Crystal	Space group	System	Method	Mean radial displacement of the defect's first coordination shell (positive outward) [Å]	Maximum displacement of a host atom from its unrelaxed position [Å]
AuCuSb	Pmm2	neutral Au on the Cu site (12-fold site), 24-site supercell	DFT-PBEsol	0.075	0.370